{"compound": "dissociative electron ionisation of an isolated GeCl2(OH2) molecule into GeCl(OH2)⁺, atomic chlorine and 2 outgoing electrons", "method": "CCSD(T)//ωB97X-D3(BJ)", "remark": "not checked against measurements", "0 K thermochemical threshold energy [eV]": 10.58}
{"compound": "gas-phase ion-pair formation e⁻ + RuMeF2 → RuF2⁻ + CH3⁺ + e⁻", "method": "r²SCAN-D4//ωB97X-D3(BJ)", "remark": "not checked against measurements", "0 K thermochemical threshold energy [eV]": 10.33}
{"compound": "the gas-phase dissociative electron attachment e⁻ + 1-C6H12 → nPr⁻ + allyl", "system": "parent molecule: 1-hexene, allyl: allyl radical", "method": "CCSD(T)//ωB97X-D3(BJ)", "remark": "not checked against measurements", "0 K thermochemical threshold energy [eV]": 3.19}
{"compound": "gas-phase reaction e + CuCl(OH) → Cu(OH) + Cl⁺ + 2e", "method": "CCSD(T)//ωB97X-D3(BJ)", "remark": "not checked against measurements", "0 K thermochemical threshold energy [eV]": 15.88}
{"compound": "Cl⁻ production by DEA to gas-phase SiOCl with SiO as the neutral fragment", "method": "CCSD(T)//ωB97X-D3(BJ)", "remark": "not checked against measurements", "0 K thermochemical threshold energy [eV]": -1.76}
{"compound": "gas-phase electron-impact dissociative ionization Co(SiH3)(CO)3 + e⁻ → SiH3⁺ + Co(CO)3 + 2e⁻", "method": "ωB97M-V//ωB97X-D3(BJ)", "remark": "not checked against measurements; the double hybrid and the other functionals disagree", "0 K thermochemical threshold energy [eV]": 9.96}
{"compound": "the gas-phase dissociative ionization e⁻ + Ge(SiH3)3 → Ge(SiH3)2⁺ + SiH3 + 2 e⁻", "method": "PBE0-D3(BJ)//ωB97X-D3(BJ)", "remark": "not checked against measurements", "0 K thermochemical threshold energy [eV]": 10.13}
{"compound": "gas-phase dissociative ionization e⁻ + HfCp2(OH)2 → HfCp2(OH) + OH⁺ + 2 e⁻", "method": "B2GP-PLYP-D3(BJ)//ωB97X-D3(BJ)", "remark": "not checked against measurements", "0 K thermochemical threshold energy [eV]": 17.80}